First-principles data

a bilayer of GaSe-type Ga2SSe (S-Ga-Ga-Se from the bottom) on H-MoTe2 in AbA CbbC stacking (sites lettered from the bottom, anions in capitals, strained to a common lattice) was studied in DFT (LDA) (remark: not checked against measurements), where its energy relative to AbA BaaB stacking equals 16.53 meV per unit cell, its interlayer spacing between the facing atomic planes equals 3.210 Å, its electrostatic potential step (vacuum above minus below) equals 216.2 mV, its interlayer shear mode of rigid layers equals 13.8 cm-1 and its interlayer breathing mode of rigid layers equals 23.0 cm-1.